* CaInAlSe4 (space group I-4), +1% biaxial strain in the (100) plane: DFT-HSE06 volume 30 Å³/atom
* CsRbAg6Te4 (space group C2/m), -1.6% uniaxial strain along [001]: DFT-HSE06 volume 40 Å³/atom
* tetragonal Sc₂Ag (space group I4/mmm, #139): DFT-r2SCAN volume 22 Å³/atom
* rhombohedral Co₂CrGaO₆ (space group R3, #146), (0001) in-plane biaxial strain of +1.6%: DFT-PBEsol volume 9 Å³/atom
* Ir3Ni3Cd2 (space group Pmmm): DFT-PBEsol volume 14 Å³/atom
* cubic ordered Hf₀.₅Zr₀.₅Mn₂ (space group F4̄3m, #216), moments aligned in the same direction: DFT-r2SCAN (remark: doubtful) volume 14 Å³/atom
* monoclinic HfTaV₂C₄ (space group C2/m, #12): DFT-PBEsol volume 10 Å³/atom
* hexagonal Zr₆RuGa₂ (space group P6̄2m, #189): DFT-PBEsol volume 20 Å³/atom
* orthorhombic ordered Sn₀.₅Ge₀.₅O₂ (space group Cmmm, #65), (100) in-plane biaxial strain of -2.4%: DFT-PBEsol volume 10 Å³/atom
* SrZrTeO6 (space group P312): MACE-MPA-0 (machine-learned potential) volume 16 Å³/atom
* trigonal Na₂BeGeSb₂ (space group P3m1, #156): DFT-PBEsol volume 25 Å³/atom
* Pb3Cd2S5 (space group I4/mmm), +0.75% biaxial strain in the (100) plane: DFT-r2SCAN volume 25 Å³/atom
* tetragonal Na₂SnH₅F (space group I4mm, #107): DFT-PBEsol volume 12 Å³/atom
* trigonal BaYCu₂Ga₂ (space group P3̄m1, #164), uniaxial strain ∥ [11̄00]: -2.4%: DFT-PBEsol volume 22 Å³/atom
* tetragonal Ta₃Ir₄Co (space group P4/mmm, #123): DFT-PBEsol volume 15 Å³/atom
* Fe5Pt4Mn (space group P4/mmm): DFT-PBEsol volume 13 Å³/atom
* tetragonal BeZnGe₂N₄ (space group I4̄, #82): DFT-r2SCAN volume 10 Å³/atom
* cubic Hf₄BN₃ (space group Pm3̄m, #221): SevenNet-0 (machine-learned potential) volume 12 Å³/atom
* tetragonal Cu₂MgGeSe₄ (space group I4̄, #82): DFT-HSE06 volume 23 Å³/atom
* Hf2Nb2B3 (space group C2/m), +1% biaxial strain in the (001) plane: DFT-PBEsol volume 15 Å³/atom
* monoclinic Mg₅Y (space group C2/m, #12): MEAM (force field) (remark: doubtful: it relaxed to a cell whose proportions differ from the given one's by over 8%) volume 24 Å³/atom
* monoclinic Co₃IrGe₄ (space group C2/m, #12): MACE-MPA-0 (machine-learned potential) volume 14 Å³/atom
* Mo5Ni4 (space group I4/mmm), -1% uniaxial strain along [110]: DFT-PBEsol volume 13 Å³/atom
* Sn2PtS6 (space group C2/m), -1% biaxial strain in the (001) plane: r2SCAN+D3(BJ) volume 21 Å³/atom